formula	space group	system	method	remark	result
NbSiV₂	Ama2, orthorhombic	-	TASK	-	electronic density of states near the Fermi level (within about 0.2 eV) 1.124 states/eV per atom
CoCuPtTi	Pmmm, orthorhombic	under an applied pressure of 6 GPa	OFR2	-	electronic density of states near the Fermi level (within about 0.2 eV) 0.243 states/eV per atom; mean Fermi velocity ⟨vF⟩ 3.463 10⁵ m/s
Ag₃Hg	Pm3̄m, cubic	-	DFT (r2SCAN)	-	electronic density of states near the Fermi level (within about 0.2 eV) 0.269 states/eV per atom; mean Fermi velocity ⟨vF⟩ 12.39 10⁵ m/s
Hf3Zr3CoBi2	P-62m	-	AM05	-	electronic density of states near the Fermi level (within about 0.2 eV) 0.729 states/eV per atom
ordered ZnSn₀.₅Si₀.₅Bi₂	I4̄, tetragonal	-	optPBE-vdW	-	electronic density of states near the Fermi level (within about 0.2 eV) 0.103 states/eV per atom
Pd4CuIn	F-43m	-	DFT (PBEsol)	-	electronic density of states near the Fermi level (within about 0.2 eV) 0.611 states/eV per atom
ZrTi2Pt	Ama2	on the lattice of Ti2VPt	hybrid DFT (HSE06)	-	electronic density of states near the Fermi level (within about 0.2 eV) 0.744 states/eV per atom
CoCuNb₂	I4/mmm, tetragonal	under uniaxial strain of -1.5% in the [110] direction	SG4	-	electronic density of states near the Fermi level (within about 0.2 eV) 0.876 states/eV per atom
BiInSb₂Te₆	Imm2, orthorhombic	sheared by +3.6% between the [001] and [010] axes	DFT (r2SCAN)	-	electronic density of states near the Fermi level (within about 0.2 eV) 0.438 states/eV per atom; strain energy Es 0.207 meV/atom; shear stress 0.085 GPa
alpha-tantalum	-	-	TPSS	-	electronic density of states near the Fermi level (within about 0.2 eV) 1.350 states/eV per atom; mean Fermi velocity ⟨vF⟩ 5.886 10⁵ m/s
Ag₃AsSe₄	P4̄3m, cubic	-	DFT (r2SCAN)	doubtful	electronic density of states near the Fermi level (within about 0.2 eV) 0.368 states/eV per atom
CoLaZn₆	P4/mmm, tetragonal	-	DFT (PBEsol)	not the ground state	electronic density of states near the Fermi level (within about 0.2 eV) 0.863 states/eV per atom; spin polarization ratio near the Fermi energy -18.62 %; maximum local spin moment 0.714 Bohr magnetons
AgCu₄Ga	Cmmm, orthorhombic	at the lattice parameters of Au₄AgGa	LDA (VWN)	-	electronic density of states near the Fermi level (within about 0.2 eV) 0.354 states/eV per atom
Ga₄V₅	I4/mmm, tetragonal	-	DFT (PBEsol)	-	electronic density of states near the Fermi level (within about 0.2 eV) 0.534 states/eV per atom
AgTi	Pm3̄m, cubic	-	WC	-	electronic density of states near the Fermi level (within about 0.2 eV) 0.922 states/eV per atom; mean Fermi velocity ⟨vF⟩ 2.901 10⁵ m/s; spin polarization ratio near the Fermi energy -1.38 %; maximum local spin moment 0.680 Bohr magnetons
Ir₂NbTiY	I4̄m2, tetragonal	-	LAK	-	electronic density of states near the Fermi level (within about 0.2 eV) 0.637 states/eV per atom